According to optB88-vdW, ordered Hf₁.₅Ti₂.₅In (C2) (remark: doubtful: it includes the strain energy of another functional's geometry) has a mixing enthalpy with respect to Immm Ti₄In and Immm Hf₄In of 20.04 meV atom⁻¹.